Simulation summary

Crystal; Space group; System; Functional; Remark; Result
triclinic Zr3Y4O12; #2; substitutional fluorine on the oxygen site (F_O), site 2i at 0.31 0.07 0.94; r2SCAN with HSE06 band edges; -; emission FWHM at 300 K for hole capture in charge state 0 0.65 eV
chalcopyrite copper indium sulfide; #122; copper vacancy diffusion, ion charge: 1, path: the easiest; HSE06 on a learned potential's paths; -; diffusion barrier 1.14 eV
monoclinic Ti4Lu2O11; #15; substitutional nitrogen on the oxygen site (N_O), site 4e at 0 0.68 0.25; r2SCAN with HSE06 band edges; further charges may be stable; emission bandwidth at 300 K for electron capture by a center of charge 0 0.69 eV
cubic Pt6Ca2B(111); #225; outermost layer CaPt3, subsurface B; r²SCAN; -; workfunction 4.33 eV